r²SCAN+rVV10 gives Dy5Se6S in C2/m (remark: 4f moments left out) a net spin moment of 0.00 μ_B/atom.

r²SCAN+rVV10 gives ZnBeS2 in R3m a net spin moment of 0.00 μ_B/atom.

r²SCAN+U gives Magnéli phase Ti6O11 in P-1, #2 a net spin moment of 0.00 μ_B/atom.

rev-vdW-DF2 predicts that Sn4Te3 in R-3m has a net spin moment of 0.00 μ_B/atom.